Relaxed structures from a DFT study of these cases:
- the reaction La(C2H5)* + Cl* + C2H6(g) → La(C2H5)2* + HCl(g) at a top La atom (originally bonded to 8 Cl) on LaCl3(10-10)
- the reaction La(C2H5)2* + Cl* → La vacancy + LaCl(C2H5)2(g) at a top La atom (originally bonded to 8 Cl) on LaCl3(10-10)
- the reaction La* + 3 Cl* → La vacancy + LaCl3(g) at a top La atom (originally bonded to 8 Cl) on LaCl3(10-10)
- the reaction La* + 3 Cl* + 2 C2H6(g) → La vacancy + LaCl(C2H5)2(g) + 2 HCl(g) at a top La atom (originally bonded to 8 Cl) on LaCl3(10-10)
- the etch reaction LaCl3(s) + 2 C2H6(g) → LaCl(C2H5)2(g) + 2 HCl(g) of bulk LaCl3 (P63/m)
- a top La atom (originally bonded to 8 Cl) carrying 1 C2H5 (the surface has 1 Cl fewer) on LaCl3(10-10)
- a top La atom (originally bonded to 8 Cl) carrying 2 C2H5 (the surface has 2 Cl fewer) on LaCl3(10-10)

They can include metastable forms and reference structures, such as a clean host or a free molecule. Learned potentials proposed many of the starting structures, and made any amorphous part.

A slab (4 C, 70 Cl, 10 H and 24 La atoms), relaxed in r2SCAN+rVV10 with the first 24 atoms held:
108
Lattice="14.9225 0 0 7.4612 13.1115 0 0 0 32.5" pbc="T T F"
Cl 4.605 1.092 6.001
Cl 12.065 1.092 6
Cl 4.604 5.463 6
Cl 12.065 5.463 6
Cl 12.065 9.834 6
Cl 19.526 9.833 6.001
Cl 1.692 1.092 7.381
Cl 9.152 1.092 7.381
Cl 9.153 5.463 7.381
Cl 16.614 5.463 7.381
Cl 9.153 9.833 7.381
Cl 16.614 9.833 7.381
La 3.735 3.277 7.649
La 11.196 3.277 7.649
La 11.196 7.648 7.649
La 18.657 7.647 7.649
La 11.196 12.018 7.649
La 18.657 12.018 7.649
Cl 6.613 3.278 7.957
Cl 14.074 3.277 7.956
Cl 6.613 7.648 7.957
Cl 14.074 7.648 7.956
Cl 14.074 12.018 7.957
Cl 21.535 12.018 7.956
Cl 4.495 1.092 9.484
Cl 11.96 1.092 9.487
Cl 4.497 5.467 9.484
Cl 11.96 5.461 9.485
Cl 11.96 9.829 9.485
Cl 19.421 9.835 9.482
La 7.422 1.09 9.762
La 14.894 1.092 9.766
La 7.425 5.468 9.768
La 14.892 5.467 9.776
La 7.431 9.831 9.768
La 14.886 9.828 9.776
Cl 1.939 3.282 9.969
Cl 9.391 3.276 9.97
Cl 9.398 7.646 9.967
Cl 16.858 7.653 9.974
Cl 9.402 12.016 9.965
Cl 16.852 12.016 9.974
Cl 6.271 3.281 11.376
Cl 13.761 3.281 11.382
Cl 13.751 7.641 11.403
Cl 6.289 7.66 11.388
Cl 13.733 12.013 11.384
Cl 21.227 12.012 11.376
Cl 1.205 1.088 12.457
Cl 8.607 1.092 12.463
Cl 8.62 5.47 12.463
Cl 16.105 5.475 12.482
Cl 8.651 9.825 12.469
Cl 16.073 9.833 12.491
Cl 13.022 1.073 13.826
Cl 5.517 1.093 13.881
Cl 13.005 5.434 13.921
Cl 5.509 5.484 13.873
Cl 12.994 9.822 13.912
Cl 20.461 9.865 13.898
La 7.472 3.291 14.059
La 14.98 3.272 14.075
La 14.952 7.643 14.128
La 7.494 7.657 14.1
La 7.532 12.01 14.071
La 14.934 12.026 14.079
Cl 10.409 3.253 14.296
Cl 17.881 12.035 14.288
Cl 2.973 3.278 14.37
Cl 10.412 7.614 14.395
Cl 17.86 7.704 14.405
Cl 10.445 11.997 14.379
Cl 0.871 1.081 15.886
Cl 8.314 1.122 15.919
Cl 8.278 5.433 15.889
Cl 15.77 5.441 15.913
Cl 8.313 9.835 15.91
Cl 15.784 9.93 15.968
La 11.204 1.066 16.089
La 3.727 1.086 16.205
La 11.171 5.292 16.24
La 3.725 5.496 16.196
La 11.182 9.772 16.219
La 18.648 9.99 16.225
Cl 13.254 3.177 16.476
Cl 5.766 3.277 16.467
Cl 13.249 7.642 16.503
Cl 5.766 7.679 16.474
Cl 13.231 12.033 16.482
Cl 20.738 12.056 16.493
C 10.379 3.368 17.82
H 9.373 3.814 17.816
Cl 17.776 7.618 17.845
C 17.95 12.204 17.826
Cl 2.868 3.276 17.857
Cl 10.307 7.6 17.861
Cl 10.328 11.998 17.863
H 16.912 12.561 17.861
H 10.158 2.336 18.145
H 18.582 13 18.279
H 11.732 4.96 18.649
H 17.357 10.23 18.578
H 19.097 10.571 18.768
C 18.087 11.025 18.783
C 11.231 4.002 18.923
H 12.059 3.355 19.213
H 10.667 4.274 19.818
H 17.934 11.276 19.836

A slab (4 C, 70 Cl, 10 H and 24 La atoms), relaxed in r2SCAN+rVV10 with the first 24 atoms held:
108
Lattice="14.9225 0 0 7.4612 13.1115 0 0 0 32.5" pbc="T T F"
Cl 4.605 1.092 6.001
Cl 12.065 1.092 6
Cl 4.604 5.463 6
Cl 12.065 5.463 6
Cl 12.065 9.834 6
Cl 19.526 9.833 6.001
Cl 1.692 1.092 7.381
Cl 9.152 1.092 7.381
Cl 9.153 5.463 7.381
Cl 16.614 5.463 7.381
Cl 9.153 9.833 7.381
Cl 16.614 9.833 7.381
La 3.735 3.277 7.649
La 11.196 3.277 7.649
La 11.196 7.648 7.649
La 18.657 7.647 7.649
La 11.196 12.018 7.649
La 18.657 12.018 7.649
Cl 6.613 3.278 7.957
Cl 14.074 3.277 7.956
Cl 6.613 7.648 7.957
Cl 14.074 7.648 7.956
Cl 14.074 12.018 7.957
Cl 21.535 12.018 7.956
Cl 4.494 1.093 9.483
Cl 11.96 1.092 9.486
Cl 4.497 5.466 9.483
Cl 11.96 5.46 9.485
Cl 11.958 9.83 9.485
Cl 19.422 9.835 9.485
La 7.422 1.091 9.763
La 14.895 1.097 9.769
La 7.428 5.464 9.765
La 14.889 5.464 9.78
La 7.433 9.833 9.765
La 14.885 9.828 9.775
Cl 1.938 3.284 9.971
Cl 9.392 3.273 9.968
Cl 9.399 7.646 9.965
Cl 16.856 7.65 9.975
Cl 9.401 12.02 9.965
Cl 16.851 12.015 9.973
Cl 6.272 3.281 11.375
Cl 13.758 3.277 11.392
Cl 13.744 7.639 11.403
Cl 6.295 7.651 11.38
Cl 13.73 12.015 11.383
Cl 21.228 12.021 11.376
Cl 1.201 1.1 12.467
Cl 8.605 1.093 12.463
Cl 8.631 5.46 12.458
Cl 16.091 5.47 12.492
Cl 8.662 9.828 12.458
Cl 16.069 9.833 12.486
Cl 20.466 9.851 13.844
Cl 5.508 1.102 13.884
Cl 13.02 1.072 13.866
Cl 13.002 5.428 13.937
Cl 5.508 5.481 13.875
Cl 12.986 9.827 13.904
La 7.474 3.289 14.065
La 14.964 3.273 14.101
La 7.514 7.648 14.078
La 14.938 7.649 14.126
La 7.535 12.013 14.063
La 14.927 12.03 14.076
Cl 10.405 3.238 14.332
Cl 17.876 12.043 14.29
Cl 2.962 3.294 14.392
Cl 10.421 7.61 14.396
Cl 17.863 7.685 14.379
Cl 10.443 12.005 14.382
Cl 0.866 1.077 15.903
Cl 8.293 1.124 15.916
Cl 8.274 5.443 15.882
Cl 15.776 5.468 15.935
Cl 8.317 9.827 15.892
Cl 15.793 9.926 15.941
La 18.674 9.954 16.136
La 11.195 1.039 16.161
La 3.723 1.091 16.213
La 3.725 5.511 16.206
La 11.183 9.772 16.22
La 11.167 5.284 16.265
Cl 5.772 7.684 16.445
Cl 13.253 3.182 16.516
Cl 5.759 3.292 16.471
Cl 13.248 7.654 16.507
Cl 13.226 12.03 16.48
Cl 20.738 11.997 16.465
C 10.345 3.4 17.847
H 9.36 3.892 17.826
Cl 17.811 7.759 17.843
C 17.889 12.203 17.818
H 16.883 12.645 17.791
Cl 2.867 3.301 17.865
Cl 10.303 7.606 17.865
Cl 10.323 12.002 17.863
H 10.07 2.382 18.167
H 17.67 11.195 18.215
H 11.834 0.699 18.541
H 11.751 4.938 18.679
C 18.748 12.899 18.879
C 11.21 4.004 18.956
H 19.554 12.254 19.229
H 12.01 3.326 19.255
H 10.722 0.138 19.748
H 10.65 4.301 19.847

A slab (4 C, 70 Cl, 10 H and 24 La atoms), relaxed in r2SCAN+rVV10 with the first 24 atoms held:
108
Lattice="14.9225 0 0 7.4612 13.1115 0 0 0 32.5" pbc="T T F"
Cl 4.605 1.092 6.001
Cl 12.065 1.092 6
Cl 4.604 5.463 6
Cl 12.065 5.463 6
Cl 12.065 9.834 6
Cl 19.526 9.833 6.001
Cl 1.692 1.092 7.381
Cl 9.152 1.092 7.381
Cl 9.153 5.463 7.381
Cl 16.614 5.463 7.381
Cl 9.153 9.833 7.381
Cl 16.614 9.833 7.381
La 3.735 3.277 7.649
La 11.196 3.277 7.649
La 11.196 7.648 7.649
La 18.657 7.647 7.649
La 11.196 12.018 7.649
La 18.657 12.018 7.649
Cl 6.613 3.278 7.957
Cl 14.074 3.277 7.956
Cl 6.613 7.648 7.957
Cl 14.074 7.648 7.956
Cl 14.074 12.018 7.957
Cl 21.535 12.018 7.956
Cl 4.499 1.09 9.483
Cl 11.958 1.093 9.48
Cl 4.495 5.46 9.485
Cl 11.957 5.464 9.486
Cl 11.962 9.836 9.485
Cl 19.418 9.834 9.483
La 7.432 1.088 9.774
La 14.89 1.091 9.774
La 7.425 5.46 9.762
La 14.887 5.461 9.769
La 7.426 9.838 9.766
La 14.892 9.837 9.775
Cl 1.935 3.275 9.971
Cl 9.396 3.272 9.972
Cl 9.394 7.653 9.967
Cl 16.856 7.651 9.975
Cl 9.396 12.02 9.968
Cl 16.86 12.017 9.972
Cl 6.287 3.262 11.381
Cl 13.742 3.273 11.381
Cl 6.279 7.647 11.37
Cl 13.745 7.657 11.383
Cl 13.755 12.022 11.394
Cl 21.198 12.026 11.382
Cl 8.619 5.468 12.444
Cl 1.164 1.079 12.479
Cl 8.643 1.075 12.495
Cl 16.085 5.456 12.465
Cl 8.612 9.855 12.465
Cl 16.098 9.851 12.498
Cl 20.415 9.821 13.824
Cl 5.513 1.083 13.899
Cl 12.992 1.093 13.899
Cl 5.508 5.446 13.863
Cl 12.988 5.462 13.88
Cl 12.986 9.849 13.891
La 7.502 7.643 14.05
La 7.486 3.276 14.082
La 14.937 3.272 14.084
La 14.921 7.641 14.082
La 7.446 12.022 14.107
La 14.944 12.033 14.117
Cl 10.386 3.349 14.343
Cl 17.882 7.605 14.325
Cl 10.4 7.671 14.349
Cl 2.942 3.249 14.369
Cl 10.396 12.013 14.381
Cl 17.822 12.04 14.582
Cl 0.813 1.065 15.923
Cl 8.269 5.465 15.869
Cl 15.778 5.477 15.889
Cl 8.265 9.833 15.889
Cl 15.775 9.794 15.923
Cl 8.289 1.157 15.953
La 18.67 9.721 16.103
La 3.697 1.066 16.211
La 3.716 5.421 16.185
La 11.169 5.42 16.233
La 11.157 9.81 16.199
La 11.222 1.287 16.302
Cl 5.764 7.623 16.441
Cl 5.737 3.276 16.483
Cl 13.299 3.347 16.518
Cl 13.217 7.663 16.478
Cl 20.567 11.937 16.518
Cl 13.225 12.01 16.499
H 17.108 11.244 17.749
Cl 17.795 7.63 17.842
Cl 2.822 3.26 17.852
Cl 10.277 7.679 17.86
Cl 10.302 12.003 17.865
C 10.626 3.613 18.021
H 8.5 3.165 18.21
C 10.59 0.008 18.352
H 11.034 2.67 18.433
H 18.783 11.079 18.427
H 11.342 4.322 18.506
H 8.884 4.844 18.522
C 17.824 11.62 18.5
H 9.672 0.534 18.663
C 9.248 3.823 18.659
H 11.363 0.319 19.076
H 17.405 11.3 19.461
H 9.252 3.634 19.737

A slab (4 C, 70 Cl, 10 H and 24 La atoms), relaxed in r2SCAN+rVV10 with the first 24 atoms held:
108
Lattice="14.9225 0 0 7.4612 13.1115 0 0 0 32.5" pbc="T T F"
Cl 4.605 1.092 6.001
Cl 12.065 1.092 6
Cl 4.604 5.463 6
Cl 12.065 5.463 6
Cl 12.065 9.834 6
Cl 19.526 9.833 6.001
Cl 1.692 1.092 7.381
Cl 9.152 1.092 7.381
Cl 9.153 5.463 7.381
Cl 16.614 5.463 7.381
Cl 9.153 9.833 7.381
Cl 16.614 9.833 7.381
La 3.735 3.277 7.649
La 11.196 3.277 7.649
La 11.196 7.648 7.649
La 18.657 7.647 7.649
La 11.196 12.018 7.649
La 18.657 12.018 7.649
Cl 6.613 3.278 7.957
Cl 14.074 3.277 7.956
Cl 6.613 7.648 7.957
Cl 14.074 7.648 7.956
Cl 14.074 12.018 7.957
Cl 21.535 12.018 7.956
Cl 4.499 1.09 9.483
Cl 11.958 1.093 9.48
Cl 4.495 5.46 9.485
Cl 11.957 5.464 9.486
Cl 11.962 9.836 9.485
Cl 19.418 9.833 9.483
La 7.432 1.088 9.774
La 14.89 1.092 9.774
La 7.426 5.46 9.762
La 14.887 5.462 9.769
La 7.426 9.838 9.766
La 14.892 9.837 9.775
Cl 1.934 3.275 9.971
Cl 9.396 3.272 9.972
Cl 9.394 7.653 9.967
Cl 16.856 7.651 9.975
Cl 9.396 12.02 9.968
Cl 16.86 12.018 9.973
Cl 6.287 3.262 11.381
Cl 13.742 3.273 11.381
Cl 6.279 7.646 11.369
Cl 13.745 7.657 11.383
Cl 13.754 12.022 11.394
Cl 21.198 12.025 11.382
Cl 8.62 5.468 12.444
Cl 1.164 1.079 12.479
Cl 8.643 1.075 12.495
Cl 16.083 5.456 12.466
Cl 8.614 9.855 12.464
Cl 16.098 9.851 12.498
Cl 20.416 9.821 13.824
Cl 5.513 1.083 13.898
Cl 12.991 1.092 13.897
Cl 5.508 5.446 13.864
Cl 12.988 5.462 13.883
Cl 12.986 9.849 13.893
La 7.502 7.643 14.049
La 7.486 3.277 14.081
La 14.935 3.272 14.084
La 14.92 7.642 14.084
La 7.447 12.021 14.105
La 14.944 12.033 14.117
Cl 10.386 3.35 14.344
Cl 17.881 7.606 14.326
Cl 2.941 3.249 14.369
Cl 10.4 7.67 14.351
Cl 10.397 12.013 14.38
Cl 17.823 12.039 14.58
Cl 0.813 1.064 15.922
Cl 8.268 5.466 15.868
Cl 15.777 5.476 15.89
Cl 8.265 9.833 15.889
Cl 15.776 9.796 15.924
Cl 8.289 1.159 15.953
La 18.671 9.721 16.103
La 3.697 1.066 16.21
La 3.715 5.421 16.185
La 11.168 5.418 16.238
La 11.157 9.81 16.2
La 11.222 1.283 16.298
Cl 5.764 7.623 16.441
Cl 5.736 3.276 16.483
Cl 13.299 3.343 16.519
Cl 13.217 7.663 16.479
Cl 20.569 11.938 16.516
Cl 13.225 12.011 16.499
Cl 17.795 7.63 17.843
H 17.112 11.224 17.773
Cl 2.822 3.26 17.852
Cl 10.276 7.681 17.862
Cl 10.302 12.004 17.865
C 10.627 3.613 18.02
H 8.493 3.203 18.212
C 18.051 13.11 18.344
H 11.015 2.662 18.431
H 18.797 11.074 18.428
H 11.357 4.309 18.504
H 8.906 4.876 18.522
C 17.836 11.611 18.509
H 9.671 0.521 18.654
C 9.253 3.849 18.659
H 11.364 0.322 19.063
H 17.433 11.297 19.48
H 9.255 3.663 19.738

A molecule (4 C, 1 Cl, 10 H and 1 La atoms), relaxed in r2SCAN+rVV10:
16
pbc="F F F"
La 0.658 0.942 -0.422
Cl 2.031 3.038 -1.257
C -1.081 0.017 -1.869
C -2.148 0.419 -0.875
H -0.993 -1.068 -1.974
H -1.231 0.463 -2.852
H -2.842 -0.373 -0.588
H -2.736 1.278 -1.202
H -1.735 0.742 0.132
C 1.843 -0.871 0.709
C 1.112 -0.57 1.998
H 2.926 -0.802 0.813
H 1.582 -1.85 0.298
H 0.633 -1.427 2.476
H 0.238 0.143 1.872
H 1.741 -0.08 2.743

A molecule (4 C, 1 Cl, 10 H and 1 La atoms), relaxed in r2SCAN+rVV10:
16
pbc="F F F"
La 0.515 -0.162 -1.081
Cl 2.922 0.439 -1.971
C 0.439 -2.125 0.36
C 1.296 -1.372 1.368
H 0.878 -3.086 0.088
H -0.572 -2.3 0.745
H 1.186 -0.257 1.302
H 2.362 -1.562 1.224
H 1.062 -1.563 2.419
C -0.782 1.594 0.031
C -1.735 1.659 -1.141
H -1.27 1.249 0.946
H -0.292 2.549 0.226
H -2.797 1.649 -0.885
H -1.656 0.771 -1.843
H -1.555 2.518 -1.79
